Computed values

Within ωB97M-V with measured sublimation enthalpies and rev-vdW-DF2's formation energy of the solid, the reaction 2 RuCp2(g) + 6 SiH3Cl(g) → Ru2Si3(s) + 3 SiCl2(g) + 10 C2H2(g) + 9 H2(g) (remark: this method missed its lab check) is found to have a ΔH(298 K) of reaction of 19.95 eV.

The Cl interstitial in B-ditantalum pentoxide in C2/c, No. 15 (in the growth that favours it most, with chemical potentials relative to the elements of -1.2 eV for Cl) was studied in r2SCAN with HSE06 band edges (remark: a lower state may be missing; not checked against measurements), where its defect formation energy of the +1 charge state for E_F at the valence band edge equals 2.11 eV, its defect formation energy of the 0 charge state for E_F at the valence band edge equals 5.38 eV, its defect formation energy of the -1 charge state for E_F at the valence band edge equals 7.55 eV and its E_form (E_F at midgap) equals 4.48 eV.

Within ωB97M-V//ωB97X-D3(BJ), the gas-phase dissociation SbH2(SiMe3)⁺ → SbH2 + SiMe3⁺ (remark: not checked against measurements) is found to have a 0 K dissociation energy of 0.88 eV.

Within DFT (r2SCAN), m-HfO2 (space group P21/c) with substitutional Y at 12.5% of cation sites and F at 6.25% of anion sites (stress-free, one quasi-random Hf28Y4O60F4 cell) is found to have a direction-averaged clamped-strain static permittivity of 16.9, an ε_min^S (static, smallest principal value) of 14.5, a middle principal static relative permittivity at fixed strain of 17.6 and a maximum principal static dielectric constant, strain-clamped of 18.5.

Within LAK on r2SCAN geometries, a Zn atom (neighbours O at 1.93, 1.96, 2.16 and 2.18 Å; H at 1.64 Å; nearest metal Zn at 2.83 Å; 1.64 Å from the defect) at interstitial H (charge 0; as H on metal; nearest metals Zn at 1.6 Å, Zn at 1.8 Å, In at 2.7 Å, Zn at 2.9 Å and Zn at 2.9 Å) in amorphous In-Zn oxide (In:Zn = 1:5) (remark: a learned potential made the glass; the structure isn't a minimum in HSE06; this form is never the stable one in HSE06) is found to have a local s spin magnetization inside the PAW sphere of -0.001 electrons, a l = 1 projected spin population in the atom's PAW augmentation sphere of 0.002 electrons and a d-orbital spin population in the atom's PAW sphere of 0.073 electrons.

Within PBE0-D3(BJ)//ωB97X-D3(BJ), the gas-phase dissociation PdCp(NH2) → PdCp + NH2 (remark: not checked against measurements; a structure keeps a stray imaginary mode) is found to have a D_0 of 2.24 eV.

gaseous IrCp(CNMe) (name: (cyclopentadienyl)(methyl isocyanide)iridium) was studied in ωB97X-D3(BJ) (remark: a ground state's spin is unsure), where its net atomic charge of iridium in the Hirshfeld scheme equals -0.04 e, its Cp ligand charge (Hirshfeld) equals -0.05 e, its Hirshfeld charge on the methyl isocyanide ligand equals 0.08 e, its Hirshfeld spin population on the Ir atom equals 1.45, its Hirshfeld spin population on the Cp ligand equals 0.36 and its Hirshfeld spin population on the methyl isocyanide ligand equals 0.19.

Within rev-vdW-DF2, the surface reaction RuO3(OH)_ads → RuO3_ads + OH_ads on RuAl(100), Al termination (remark: this method missed its lab check) is found to have a barrier height from the adsorbed reactant to the transition state of 0.33 eV.

Within r2SCAN-D4//ωB97X-D3(BJ), the GaCl + PH3 dissociation channel of the isolated GaCl(PH3) molecule (remark: not checked against measurements) is found to have a D_0 of 0.16 eV.

Within LC-ωPBE-D3(BJ)/SMD//B3LYP-D4, the aqueous cleavage of the Si-Cl bond of Si(OH)3-Cl by OH⁻ (3 further explicit waters, etchant at 1 mol/L, direct path with no adduct) (remark: this method missed its lab check) is found to have a Gibbs energy change ΔG for forming the prereaction complex from the separated reactants at 25 °C of -23.1 kJ mol⁻¹, a ΔG(25 °C) for separated reactants → TS (Si–Cl cleavage with Si–O formation and 2 H transfers) of 16.3 kJ mol⁻¹ and a relative Gibbs energy of the post-reaction complex (25 °C, separated reactants as zero) of -108.4 kJ mol⁻¹.

the reaction CH2C(O)CHCC* → CH2CCHCC* + O* on Sc/Si-terminated ScSi(010) (axes c < a < b) was studied in RPBE//rev-vdW-DF2 (remark: not checked against measurements; the program warned about an electronic state), where its ΔE of reaction with adsorbates at infinite separation equals -0.10 eV.

one Sb atom on free-standing graphene with a six-atom hole (one ring) whose 6 rim atoms each carry one F was studied in rev-vdW-DF2 on r2SCAN+rVV10 geometries (remark: the same calculation in r2SCAN+rVV10 missed its lab check; a lower state that displaces an atom of the sheet isn't counted; a site away from the opening is lower), where its E_ads at the most favorable site, referenced to the isolated atom, positive for binding equals 0.12 eV and its energy at the most stable site relative to an adatom on the pristine sheet equals 0.06 eV.